Calculated properties

r2SCAN+rVV10 gives a self-localized electron in AgCdInSe₃ (space group Cm, #8) (remark: no self-trapped carrier was found) a trapping energy of 0.00 eV.